Nb4N3 (I4/mmm), substitutional Ag on the N site, lowest-energy inequivalent site; PBEsol on r²SCAN geometries (remark: not checked against measurements); solution energy (against bulk Ag and N2) 8.70 eV
Al₃Nb (#139), Ni substituting for Al (Ni_Al), energetically preferred site among the inequivalent ones; PBEsol on r²SCAN geometries (remark: not checked against measurements); solution energy (against bulk Ni and bulk Al) 0.37 eV
Pd2Si (P-62m), Ni on Pd's site, the lowest of the inequivalent sites, rich limits set by the pure elements or spontaneous vacancies, ignoring other compounds; RPBE on r²SCAN geometries (remark: not checked against measurements); solution energy (Pd-rich, Ni from bulk Ni) 0.27 eV; solution energy (Si-rich, Ni from bulk Ni) -0.72 eV
AlTiN₂ (#141), Os substituting for N (Os_N), atomically ordered alloy; optB86b-vdW on r²SCAN geometries (remark: not checked against measurements); solution energy (against bulk Os and N2) 10.08 eV